Calculated properties

Within ωB97M-V//ωB97X-D3(BJ), gaseous Ti(NMe2)2(SMe) (name: bis(dimethylamido)(methanethiolato)titanium) (remark: not checked against measurements) is found to have an adiabatic ionisation energy to the rearranged cation of 6.21 eV.